Simulation summary

When the etch step *Al + *OH + HI(g) → *Al-I + H2O(g) (HI turning OH into H2O) on hydroxylated α-Al2O3(1-102), with 4.1 terminal OH and 4.1 bridging OH per nm² (1.22 nm² cell) is calculated with r2SCAN+rVV10, the equilibrium length of the product's new Al-I bond is 2.77 Å.